DFT results

Within r2SCAN meta-GGA, Ge6Ir8PbSi2Sr2Th [P4mm] is found to have an elongation of the equilibrium shape of 1, a flatness of the equilibrium shape of 3.24, a share of the equilibrium shape on its main form of face of 60 %, a mean surface energy of the equilibrium shape of 0.79 J/m², a formation energy of a 5 nm particle of -0.524 eV per atom and a sphericity of the equilibrium shape of 0.74.

Ta28HgTe4Se4 [I4/mmm] was studied in r²SCAN+rVV10, where its elongation of the equilibrium shape equals 1, its flatness of the equilibrium shape equals 6.62, its share of the equilibrium shape on its main form of face equals 77 %, its mean surface energy of the equilibrium shape equals 0.63 J/m², its formation energy of a 5 nm particle equals -0.083 eV per atom and its sphericity of the equilibrium shape equals 0.54.

Within rev-vdW-DF2, BrNdRe [R-3m] is found to have an elongation of the equilibrium shape of 1, a flatness of the equilibrium shape of 10.36, a share of the equilibrium shape on its main form of face of 84 %, a mean surface energy of the equilibrium shape of 0.27 J/m² and a sphericity of the equilibrium shape of 0.44.

Within r2SCAN meta-GGA, 6H-barium ruthenate [P63/mmc] is found to have an elongation of the equilibrium shape of 1.27, a flatness of the equilibrium shape of 1, a share of the equilibrium shape on its main form of face of 71 %, a mean surface energy of the equilibrium shape of 1.08 J/m², a formation energy of a 5 nm particle of -1.929 eV per atom and a sphericity of the equilibrium shape of 0.94.

Within r2SCAN meta-GGA, silicon-I is found to have an elongation of the equilibrium shape of 1, a flatness of the equilibrium shape of 1, a share of the equilibrium shape on its main form of face of 51 %, a mean surface energy of the equilibrium shape of 1.59 J/m², a formation energy of a 5 nm particle of 0.247 eV per atom and a sphericity of the equilibrium shape of 0.97. In the lab, it shows a surface energy of 1.24 J/m² (single crystal, solid-vapour).

TbNi4B [P6/mmm] was studied in r2SCAN meta-GGA, where its elongation of the equilibrium shape equals 1, its flatness of the equilibrium shape equals 1.04, its share of the equilibrium shape on its main form of face equals 33 %, its mean surface energy of the equilibrium shape equals 2.15 J/m², its formation energy of a 5 nm particle equals -0.280 eV per atom and its sphericity of the equilibrium shape equals 0.98.

Cs3Hf12N16 [P321] was studied in r²SCAN+rVV10 (remark: with most of the surface rearranged), where its elongation of the equilibrium shape equals 1, its flatness of the equilibrium shape equals 4.85, its share of the equilibrium shape on its main form of face equals 64 %, its mean surface energy of the equilibrium shape equals 0.67 J/m², its formation energy of a 5 nm particle equals -1.613 eV per atom and its sphericity of the equilibrium shape equals 0.58.

Si3Y [I4/mmm] was studied in r2SCAN meta-GGA, where its elongation of the equilibrium shape equals 1.13, its flatness of the equilibrium shape equals 1, its share of the equilibrium shape on its main form of face equals 30 %, its mean surface energy of the equilibrium shape equals 0.89 J/m², its formation energy of a 5 nm particle equals -0.197 eV per atom and its sphericity of the equilibrium shape equals 0.94.